VTaSi3C5 (P3m1, trigonal)
functional: RPA@PBEsol
remark: doubtful: it includes the strain energy of another functional's geometry
energy of formation: -0.06 eV per atom

CsMg2Cd2As3 (Pmmm)
functional: r2SCAN
energy of formation: -0.61 eV per atom

Ni2PdCo3Fe2 (Cmmm, orthorhombic)
functional: LDA
energy of formation: 0.01 eV per atom

MgCu2SiS2Se2 (C2)
functional: PBEsol
energy of formation: -0.63 eV per atom

Mn2CuCd (F-43m)
functional: PBEsol
energy of formation: 0.29 eV per atom

TaV2TiSi4 (Pmm2, orthorhombic)
functional: PBEsol
energy of formation: -0.43 eV per atom

NbGaPb2O6 (Fm-3m, cubic)
functional: MS0
energy of formation: -1.93 eV per atom

Zn2Au3Cu3Ba8 (P1, triclinic)
functional: PBEsol
energy of formation: -0.28 eV per atom